We ran DFT-r2SCAN on GeTe2Y3 in C2/m and found that its lattice parameter a is 7.409 Å, its b-axis length is 13.10 Å, its lattice parameter c is 4.273 Å, its mass per unit volume is 5.827 g cm⁻³, its average nearest-neighbor distance ⟨d_NN⟩ is 2.953 Å and its average distance from Te to its 6 nearest neighbors is 3.119 Å.
When BaSrAg4Ge2Si2 in Amm2 (+3% biaxial strain in the (001) plane) is calculated with DFT-r2SCAN, the lattice parameter a is 6.564 Å, the b-axis length is 6.579 Å, the lattice parameter c is 10.36 Å, the mass per unit volume is 6.371 g cm⁻³, the average nearest-neighbor distance ⟨d_NN⟩ is 2.711 Å and the min. Ba–1NN distance is 3.474 Å.
When F3NO4Sn3 in R3 (at 10 GPa) is calculated with DFT-HSE06, the lattice parameter a is 10.36 Å, the lattice parameter c is 4.806 Å, the mass per unit volume is 5.475 g cm⁻³, the average nearest-neighbor distance ⟨d_NN⟩ is 1.768 Å, the min. O–1NN distance is 1.236 Å and the maximum first-shell O–neighbour separation r_max is 2.086 Å.
We ran r2SCAN+rVV10 on OsTlOCl4 in C2/m (+1% biaxial strain in the (100) plane) and found that its lattice parameter a is 11.77 Å, its b-axis length is 3.719 Å, its lattice parameter c is 7.370 Å, its mass per unit volume is 6.029 g cm⁻³, its average nearest-neighbor distance ⟨d_NN⟩ is 2.317 Å and its min. Os–1NN distance is 1.859 Å.
We ran DFT-r2SCAN on In7PAs6 in R3m (at 8 GPa) and found that its lattice parameter a is 4.150 Å, its lattice parameter c is 71.15 Å, its mass per unit volume is 6.029 g cm⁻³, its average nearest-neighbor distance ⟨d_NN⟩ is 2.535 Å, its min. As–1NN distance is 2.547 Å and its maximum first-shell As–neighbour separation r_max is 2.555 Å.
We ran DFT-r2SCAN on Fe4HfTi in F-43m (remark: doubtful) and found that its lattice parameter a is 6.935 Å, its mass per unit volume is 8.958 g cm⁻³ and its average nearest-neighbor distance ⟨d_NN⟩ is 2.591 Å.
When AgInPdZn in F-43m is calculated with DFT-r2SCAN, the lattice parameter a is 6.427 Å, the mass per unit volume is 9.869 g cm⁻³ and the average nearest-neighbor distance ⟨d_NN⟩ is 2.783 Å.
When Bi2GeTe4 (R-3m) is measured, a = 4.324, c = 41.38 Å (hexagonal) and the density is 7.54 g/cm³ (hexagonal). When Bi2GeTe4 in R-3m is calculated with r2SCAN+rVV10, the lattice parameter a is 4.333 Å, the lattice parameter c is 41.97 Å, the mass per unit volume is 7.306 g cm⁻³, the average nearest-neighbor distance ⟨d_NN⟩ is 3.027 Å, the min. Te–1NN distance is 2.997 Å and the maximum first-shell Te–neighbour separation r_max is 3.260 Å.